With r2SCAN0, we obtain for Ga3AlAs4 (space group No. 156) a theoretical band gap of 2.40 eV. Experiment gives Ga0.75Al0.25As (alloy, F-43m) a band gap of 1.81 eV (film, 300 K, direct, reflectivity).
With r2SCAN meta-GGA, we obtain for GaAl2NAs2 (space group No. 44) a theoretical band gap of 0.00 eV.
With HSE06 hybrid DFT, we obtain for CsNaS (space group P-6m2) a theoretical band gap of 2.86 eV.
With HSE06 hybrid DFT, we obtain for K3HCl2 (space group No. 164) a theoretical band gap of 4.66 eV.
With r2SCAN+SOC, we obtain for Cu3TaS2Te2 (space group Cmm2) (+1.5% uniaxial strain along [010]) a theoretical band gap of 1.32 eV.
Calculations on Ba2TiSnO6 (space group No. 225) with HSE06 hybrid DFT yield a theoretical band gap of 4.58 eV.
With HSE06 hybrid DFT, we obtain for HfTaB4 (space group P6/mmm) (on the lattice of HfZrB4) a theoretical band gap of 0.00 eV.
With DFT (PBEsol), we obtain for Rb4I3BrF4 (space group Amm2) a theoretical band gap of 1.56 eV.
Calculations on Ta2Se3 (space group No. 11) ((100) plane strained biaxially by -1.2%) with HSE12s+SOC yield a theoretical band gap of 0.00 eV.
Calculations on Sr2TiGeO6 (space group No. 225) with M06-2X yield a theoretical band gap of 8.05 eV.
Calculations on B3N2As (space group No. 156) (P = 2 GPa) with HSE06 hybrid DFT yield a theoretical band gap of 0.00 eV.
With HSE06 hybrid DFT, we obtain for Si2N2O (space group No. 36) ((010) plane strained biaxially by -4.5%) a theoretical band gap of 7.38 eV.
With DFT (PBEsol), we obtain for LaPdSi (space group No. 109) a theoretical band gap of 0.00 eV.
With r2SCAN0, we obtain for Zn3CdSSe2Te (space group No. 1) (+1.6% uniaxial deformation along [001], cell otherwise fixed) a theoretical band gap of 2.86 eV.
With HSE06 hybrid DFT, we obtain for 9R perovskite BaSiO3 (ε_[1-100] = -3%, uniaxial) a theoretical band gap of 5.54 eV.
Calculations on Sr2CaZr3N6 (space group No. 12) with r2SCAN meta-GGA yield a theoretical band gap of 0.71 eV.
Calculations on AuCu2Zn (space group No. 47) with HSE12s+SOC yield a theoretical band gap of 0.00 eV.
Calculations on InBiCl6 (space group P312) with HSE06+D3 yield a theoretical band gap of 4.54 eV.
With HSE06+D3(BJ), we obtain for InAlSe3 (space group No. 12) (P = 3 GPa) a theoretical band gap of 1.20 eV.
Calculations on MgNi3Ag2 (space group No. 164) with WC yield a theoretical band gap of 0.00 eV.
With optB86b-vdW, we obtain for SrTa2S4O2 (space group C2) a theoretical band gap of 1.61 eV.
Calculations on Sc6Bi2SbS3 (space group No. 12) with HISS yield a theoretical band gap of 0.00 eV.
Calculations on Ti2In (space group No. 63) with optB88-vdW yield a theoretical band gap of 0.00 eV.
Calculations on SrCaZnN2 (space group No. 107) with N12-SX yield a theoretical band gap of 1.78 eV.